* am-Al2O3 with a surface OH concentration of 7.2 per nm², surface Al atom (bonded to 4 O, and to O of the adsorbate; 1.5 Å below the adsorbate-free surface's top heavy atom) beside reacted HCHO (turned into CH3O2 (with OH from the slab, on Al)), at a coverage of 0.90/nm²: r2SCAN ΔSCF on r2SCAN+rVV10 geometries (remark: one small patch, and a learned potential made the glass; the surface is metastable, as it has a lower form; other products may be lower) Al 2p3/2 CLS relative to the substrate component 0.45 eV, ΔBE_initial(Al 2p3/2) vs. substrate peak 0.13 eV, Al 2p3/2 core-level shift from the substrate line (final-state part only) 0.32 eV